Simulation summary

formula, space group, theory, result
IrRh5Sc6, No. 65, r²SCAN, avg. Bader vol. (Sc) 10.0 Å3; avg. Bader vol. (Rh) 22.7 Å3; avg. Bader vol. (Ir) 25.4 Å3
Na2LiLaI6, R3, r2SCAN+rVV10, avg. Bader vol. (Na) 10.1 Å3; avg. Bader vol. (Li) 4.4 Å3; avg. Bader vol. (La) 23.0 Å3; avg. Bader vol. (I) 54.3 Å3
Au4Ca3, No. 148, r²SCAN, avg. Bader vol. (Ca) 13.6 Å3; avg. Bader vol. (Au) 30.4 Å3
CuPt6Nb, No. 123, r²SCAN, avg. Bader vol. (Nb) 11.3 Å3; avg. Bader vol. (Pt) 16.4 Å3; avg. Bader vol. (Cu) 10.4 Å3
Tl5NaCl6, No. 12, r2SCAN+rVV10, avg. Bader vol. (Na) 9.6 Å3; avg. Bader vol. (Tl) 31.5 Å3; avg. Bader vol. (Cl) 32.2 Å3
C18H4F10N2O, No. 1, r2SCAN+rVV10, avg. Bader vol. (C) 8.5 Å3; avg. Bader vol. (H) 6.3 Å3; avg. Bader vol. (O) 14.4 Å3; avg. Bader vol. (N) 15.6 Å3; avg. Bader vol. (F) 15.3 Å3
Pt2Te, No. 63, r2SCAN+rVV10, avg. Bader vol. (Pt) 17.9 Å3; avg. Bader vol. (Te) 26.3 Å3
GaZn3La2, No. 69, r²SCAN, avg. Bader vol. (La) 23.9 Å3; avg. Bader vol. (Zn) 22.0 Å3; avg. Bader vol. (Ga) 25.7 Å3
TaNb2Te6, Cm, r2SCAN+rVV10, avg. Bader vol. (Ta) 15.6 Å3; avg. Bader vol. (Nb) 15.7 Å3; avg. Bader vol. (Te) 32.2 Å3
NbTa9SeS3, No. 99, r2SCAN+rVV10, avg. Bader vol. (Ta) 16.6 Å3; avg. Bader vol. (Nb) 15.0 Å3; avg. Bader vol. (Se) 22.1 Å3; avg. Bader vol. (S) 19.0 Å3
Ru4YP2, No. 136, r²SCAN, avg. Bader vol. (Y) 14.0 Å3; avg. Bader vol. (Ru) 15.1 Å3; avg. Bader vol. (P) 14.8 Å3
RbHI3, No. 12, r2SCAN+rVV10, avg. Bader vol. (Rb) 30.0 Å3; avg. Bader vol. (H) 6.4 Å3; avg. Bader vol. (I) 52.9 Å3
BaCuAgSb2, I-4m2, r2SCAN+rVV10, avg. Bader vol. (Ba) 27.4 Å3; avg. Bader vol. (Cu) 17.6 Å3; avg. Bader vol. (Ag) 21.7 Å3; avg. Bader vol. (Sb) 30.6 Å3
Zn3PdCa4, No. 25, r²SCAN, avg. Bader vol. (Ca) 16.5 Å3; avg. Bader vol. (Pd) 36.3 Å3; avg. Bader vol. (Zn) 33.8 Å3
Sn3PdY3Ge2, No. 189, r²SCAN, avg. Bader vol. (Y) 17.0 Å3; avg. Bader vol. (Pd) 21.1 Å3; avg. Bader vol. (Sn) 26.3 Å3; avg. Bader vol. (Ge) 28.0 Å3
Mg3InGa8, P3m1, r²SCAN, avg. Bader vol. (Mg) 8.4 Å3; avg. Bader vol. (In) 24.9 Å3; avg. Bader vol. (Ga) 22.4 Å3